[rev-vdW-DF2] CdI2-type GeI2 (P-3m1), sheet, 4 layers: conduction-band effective mass = 0.21 m_e
[PBEsol] PtNiGeSi (Pmc2₁): density of states N(E) averaged over approximately EF ± 0.2 eV = 0.255 states/eV per atom
[PBE] ordered Zr₀.₅Ti₀.₅O₂ (I4̄m2): ω_max(Γ) of the simulation cell = 809.2 cm-1
[PBEsol] Li5TiP3 (P-1), neutral Ti vacancy, 36-atom cell: net spin magnetisation per cell = 1.999 μ_B, maximum local spin moment = 0.263 μ_B